r²SCAN run on ErS2 (P21/c) finished: elastic modulus c44 = 69.0 GPa, elastic modulus c55 = 40.2 GPa, elastic modulus c66 = 45.5 GPa, elastic modulus c15 = -0.7 GPa, elastic modulus c25 = 3.7 GPa, elastic modulus c35 = 7.3 GPa
r²SCAN run on Ca1 La2 Zn2 (P4/mbm) finished: PDOS(EF) of calcium 3d orbitals per eV per atom of Ca = 0.39, PDOS(EF) of lanthanum 5d orbitals per eV per atom of La = 1.29, PDOS(EF) of lanthanum 4f orbitals per eV per atom of La = 0.11, PDOS(EF) of zinc 3d orbitals per eV per atom of Zn = 0.012
r2SCAN+rVV10 run on C12H14BrCuN2 (P-1) finished: electron effective mass m* = 3.90 mₑ
r²SCAN run on YAu2Al5 (Immm) finished: bare plasma frequency ωpl = 4.70 eV, √⟨v_F²⟩ = 7.79 ×10⁵ m/s, bulk resistivity × electron mean free path = 18.2 ×10⁻¹⁶ Ω m², minimum unscreened plasma frequency = 4.01 eV, ωp,max = 5.68 eV, ρ0λ along the best axis = 12.8 ×10⁻¹⁶ Ω m²